First-principles data

- ZrVSi (space group P4/nmm), (111) surface: DFT-r2SCAN workfunction 4.29 eV
- Ba3O (space group Cmme), (021) surface: DFT (LDA) workfunction 2.45 eV
- CaMgSi (space group Pnma, No. 62), (100) facet: DFT-PBEsol workfunction 2.11 eV
- TiZnGa$_{2}$ (space group P4/mmm, No. 123), (101) facet: r2SCAN+rVV10 workfunction 4.16 eV
- ErCu4Be(11-21) slab (space group P-6m2): DFT-r2SCAN workfunction 3.99 eV
- SrRu2Sb2 (space group I4/mmm), (105) surface: DFT-PBEsol workfunction 3.66 eV
- FeCo4Al3 (space group P4/mmm), (111) surface: RPBE workfunction 4.43 eV
- Ga2AsSe (space group P4/mmm), (101) surface: DFT-r2SCAN workfunction 4.60 eV
- Fe4Ir (space group I4/m), (001) surface: DFT-r2SCAN workfunction 3.99 eV
- Pd4GeSb (space group Pnma), (110) surface: DFT-r2SCAN workfunction 4.63 eV
- Ti$_{4}$GeSi$_{7}$ (space group P-1, No. 2), (23-1) facet: r2SCAN+rVV10 workfunction 4.53 eV
- Fe5Ge (space group P-3m1), (11-20) surface: DFT-r2SCAN workfunction 4.70 eV